the gas-phase reaction Al(CH3CH(CH2)CH3)2Br → Al(CH3CH(CH2)CH3)(CH3CHCH2)Br + CH3 by r2SCAN-D4//PBE0-D3(BJ) (remark: not checked against measurements) => reaction enthalpy at 298 K 284.6 kJ/mol
the gas-phase reaction HfCp2Cl2 + NH3 → HfCp2Cl(NH2) + HCl by ωB97M-V//PBE0-D3(BJ) (remark: not checked against measurements) => reaction enthalpy at 298 K 92.4 kJ/mol, Gibbs energy of reaction at 298 K and 1 bar 92 kJ/mol, Gibbs energy of reaction at 500 K and 1 bar 92 kJ/mol, Gibbs energy of reaction at 700 K and 1 bar 90 kJ/mol
bimolecular gas-phase exchange Zn(CH3)2 + AlCl3 → Zn(CH3)Cl + Al(CH3)Cl2 by r2SCAN-D4//ωB97X-D3(BJ) (remark: not checked against measurements) => reaction enthalpy at 298 K -17.6 kJ/mol
gas-phase reaction Al(iPr-amd)(CH3)2 → Al(CH3CH(CH3)NC(CH3)NCHCH3)(CH3)2 + CH3, iPr-amd: N,N'-diisopropylacetamidinate by r2SCAN+rVV10//PBE0-D3(BJ) (remark: not checked against measurements) => reaction enthalpy at 298 K 284.0 kJ/mol